DFT results

Within PET-OMat-S (machine-learned potential), Co<sub>2</sub>OS (P-6m2, No. 187) (remark: doubtful: the cell is unstable against strain in DFT) is found to have an elastic constant C44 of 7.09 GPa and a Poisson's ratio (Hill average) of 0.380. FeRh<sub>3</sub>Pb<sub>5</sub> (Fmmm, No. 69) was studied in PBE, where its volume equals 22 Å³/atom. Within PBE, VSeO<sub>5</sub> (Pnma, No. 62) is found to have a largest spin moment on one atom of 0.767 μB. Y<sub>2</sub>Sc<sub>2</sub>GaN<sub>5</sub> (I4/mmm, No. 139) was studied in PBEsol (remark: doubtful: it includes the strain energy of another functional's geometry), where its formation energy equals -1.5 eV/atom.